Computed values

intermetallic Zr3Pd4Bi4 in I-42m, tetragonal was studied in HISS, where its calculated band gap equals 0.7 eV. Al2 As1 Ga2 N3 in Pm, monoclinic was studied in DFT-LDA, where its density of states within about 0.4 eV of the Fermi level equals 0.035 states/eV per atom.